Computed values

A neutral N vacancy (site 3 of 8) in InGa6AlN8 (P3m1) (48-atom cell) was studied in HISS (remark: doubtful: the moment doesn't fit the electron count, so bands are partly filled on this k-mesh), where its calculated widest gap near the Fermi level equals 2.329 eV, its calculated gap between filled and empty levels equals 0.000 eV, its net spin moment of the cell equals 0.556 μB and its largest spin moment on one atom equals 0.038 μB.
Cu substituting for Zn (site 2 of 2) in CdHg4Zn3Te8 (Cmm2) (1 in 6) was studied in mTASK, where its calculated widest gap near the Fermi level equals 0.794 eV and its calculated gap between filled and empty levels equals 0.000 eV.
S on the N site (site 1 of 6) in yttrium scandium indium nitride (YSc₃In₂N₆) (No. 156) (1 in 24) was studied in PBEsol, where its calculated widest gap near the Fermi level equals 0.415 eV and its calculated gap between filled and empty levels equals 0.000 eV.
ilmenite-type CuVO3 (R-3) was studied in HSE06, where its calculated widest gap near the Fermi level equals 1.457 eV and its calculated gap between filled and empty levels equals 1.457 eV.
Within HSE06, ScVCr2O6 (R3) is found to have a calculated widest gap near the Fermi level of 2.912 eV, a calculated gap between filled and empty levels of 2.912 eV and a largest spin moment on one atom of 2.598 μB.
VS₂N₃Br₂ (No. 2) was studied in DD-r2SCANH (remark: doubtful: the cells may be in different spin or electronic states, so their differences needn't come from the stated change), where its calculated widest gap near the Fermi level equals 2.097 eV and its calculated gap between filled and empty levels equals 2.097 eV.
Within HSE06, Ca2AgO6At (R3) is found to have a calculated widest gap near the Fermi level of 3.006 eV and a calculated gap between filled and empty levels of 0.449 eV.
Neutral Se on the Te site (next to 1 Mo and 2 W) in Mo₃WSe₄Te₄ (No. 25) (24-atom cell) was studied in rVV10, where its calculated widest gap near the Fermi level equals 0.713 eV and its calculated gap between filled and empty levels equals 0.713 eV.
gallium aluminum nitride (GaAlN₂) (No. 129) was studied in HSE06, where its calculated widest gap near the Fermi level equals 3.464 eV and its calculated gap between filled and empty levels equals 3.464 eV.
Within HISS, a neutral Se-site vacancy (site 5 of 5) in Zn₅Hg₃S₃Se₅ (No. 156) (48-atom cell) is found to have a calculated widest gap near the Fermi level of 1.441 eV and a calculated gap between filled and empty levels of 1.441 eV.
Pb on the Bi site in iridium bismuth sulfide (IrBiS) (No. 29) (1 in 8) was studied in v2-sregTM, where its calculated widest gap near the Fermi level equals 0.519 eV and its calculated gap between filled and empty levels equals 0.000 eV.
Within LDA, barium strontium telluride (BaSrTe₂) (No. 123) is found to have a calculated widest gap near the Fermi level of 2.009 eV and a calculated gap between filled and empty levels of 2.009 eV.
Within HSE06, a neutral Na-site vacancy in sodium iodate (No. 62) (40-atom cell) is found to have a calculated widest gap near the Fermi level of 2.519 eV, a calculated gap between filled and empty levels of 2.383 eV, a net spin moment of the cell of 1 μB and a largest spin moment on one atom of 0.467 μB.
Within HSE06, LuCa₄B₃O₁₀ (No. 8) is found to have a calculated widest gap near the Fermi level of 6.177 eV and a calculated gap between filled and empty levels of 6.177 eV.
Within HSE12s, Mg on the Hf site in tetragonal strontium hafnate (1 in 8) is found to have a calculated widest gap near the Fermi level of 5.196 eV, a calculated gap between filled and empty levels of 0.000 eV, a net spin moment of the cell of 2 μB and a largest spin moment on one atom of 0.424 μB. When undoped SrHfO3 (cubic perovskite, Pm-3m) is measured, the band gap is 6.1 eV.
F substituting for N in rock-salt YN (Fm-3m) (1 in 16) was studied in r2SCAN, where its calculated widest gap near the Fermi level equals 0.612 eV and its calculated gap between filled and empty levels equals 0.000 eV. In experiments on undoped YN (Fm-3m), the band gap is 1.5 eV.
Within HSE06, Ta substituting for Y in Y2Si2O7 (P21/m) (1 in 8) is found to have a calculated widest gap near the Fermi level of 4.390 eV, a calculated gap between filled and empty levels of 2.262 eV and a net spin moment of the cell of 2 μB.
Within TASK, In substituting for Hg in RbNaHg2Br6 (R-3) (1 in 8) is found to have a calculated widest gap near the Fermi level of 3.189 eV and a calculated gap between filled and empty levels of 0.000 eV.
Neutral Al on the Sb site in AlGa₃P₃Sb (No. 25) (32-atom cell) was studied in HSE06, where its calculated widest gap near the Fermi level equals 0.488 eV, its calculated gap between filled and empty levels equals 0.000 eV and its largest spin moment on one atom equals 0.000 μB.
In3Al5P8 (R3m) was studied in r2SCAN+rVV10, where its calculated widest gap near the Fermi level equals 1.476 eV and its calculated gap between filled and empty levels equals 1.476 eV.
Fr11RbH4Cl8 (P3m1) was studied in r2SCANh, where its calculated widest gap near the Fermi level equals 3.631 eV and its calculated gap between filled and empty levels equals 3.631 eV.
Within B1WC, a neutral F interstitial in RbClF (I4/mmm) (30-atom cell) is found to have a calculated widest gap near the Fermi level of 3.529 eV, a calculated gap between filled and empty levels of 0.883 eV, a net spin moment of the cell of 1 μB and a largest spin moment on one atom of 0.538 μB.
A neutral I-site vacancy (next to 4 Na and 2 Rb) in rubidium sodium iodide (RbNa₄I₅) (No. 12) (30-atom cell) was studied in PBE0, where its calculated widest gap near the Fermi level equals 3.361 eV, its calculated gap between filled and empty levels equals 1.111 eV, its net spin moment of the cell equals 1 μB and its largest spin moment on one atom equals 0.037 μB.
Within PBEsol, Al on the Si site in Cd₄SiSe₆ (No. 9) (1 in 4) is found to have a calculated widest gap near the Fermi level of 0.568 eV and a calculated gap between filled and empty levels of 0.000 eV. As measured, undoped Cd4SiSe6 (monoclinic, Cc) has a band gap of 1.95 eV.